Computed values

## NbBr4 (C2/m), Te substituting for Br (site 3 of 3), 12.5% Te
PBE0 results
calculated maximum bandgap in the neighbourhood of the Fermi energy: 1.498 eV
calculated energy gap between occupied and unoccupied states: 1.498 eV
net spin magnetisation per cell: 1 Bohr magnetons
max. atomic spin moment ms: 0.438 Bohr magnetons

## Li2TaNbO6 (R3, rhombohedral), Mo_Ta, on 1 of 4 sublattice sites
DFT-LDA results
calculated maximum bandgap in the neighbourhood of the Fermi energy: 2.580 eV
calculated energy gap between occupied and unoccupied states: 0.000 eV

## Mg4SnSiO8 (F-43m, cubic), O_i^{0}, 28-atom supercell
HSE06@PBE results
calculated maximum bandgap in the neighbourhood of the Fermi energy: 4.389 eV
calculated energy gap between occupied and unoccupied states: 4.389 eV

## ordered AlSe0.875S0.125 (Pm, monoclinic)
r2SCAN+D3(BJ) results
calculated maximum bandgap in the neighbourhood of the Fermi energy: 1.509 eV
calculated energy gap between occupied and unoccupied states: 1.509 eV

## A-type Lu2O3 (P-3m1, trigonal), at a (0001) biaxial strain of -1.5%
DFT (PBEsol) results
calculated maximum bandgap in the neighbourhood of the Fermi energy: 3.809 eV
calculated energy gap between occupied and unoccupied states: 3.809 eV
observed: unstrained Lu2O3 (cubic, Ia-3): band gap = 5.8 eV

## ordered Mg0.4Zn0.6S (Cm, monoclinic)
HSE06@PBE results
calculated maximum bandgap in the neighbourhood of the Fermi energy: 3.401 eV
calculated energy gap between occupied and unoccupied states: 3.401 eV

## In3Ga2P3As2 (Cm, monoclinic)
HSE06@PBE results
calculated maximum bandgap in the neighbourhood of the Fermi energy: 0.839 eV
calculated energy gap between occupied and unoccupied states: 0.839 eV

## rutile MnF2, Va_Mn^{0}, 24-atom supercell
B3LYP results
remark: doubtful: the moment doesn't fit the electron count, so bands are partly filled on this k-mesh
calculated maximum bandgap in the neighbourhood of the Fermi energy: 1.604 eV
calculated energy gap between occupied and unoccupied states: 0.000 eV
net spin magnetisation per cell: 3.753 Bohr magnetons
max. atomic spin moment ms: 4.610 Bohr magnetons
observed: undoped MnF2 (rutile, P42/mnm): band gap = 9.0 eV

## InGaAsBi (R3m, rhombohedral), As_Bi^{0}, 28-atom supercell
B3LYP results
calculated maximum bandgap in the neighbourhood of the Fermi energy: 0.794 eV
calculated energy gap between occupied and unoccupied states: 0.794 eV

## Cd5HgS5Se (P3m1, trigonal), Va_S^{0} (site 2 of 5), 36-atom supercell
RPBE results
calculated maximum bandgap in the neighbourhood of the Fermi energy: 0.844 eV
calculated energy gap between occupied and unoccupied states: 0.844 eV

## spinel ZnCo2S4
HSE06 hybrid DFT results
calculated maximum bandgap in the neighbourhood of the Fermi energy: 1.685 eV
calculated energy gap between occupied and unoccupied states: 1.685 eV

## Te2GeO6 (P2_1/c, monoclinic)
PBE+D3 results
calculated maximum bandgap in the neighbourhood of the Fermi energy: 3.605 eV
calculated energy gap between occupied and unoccupied states: 3.605 eV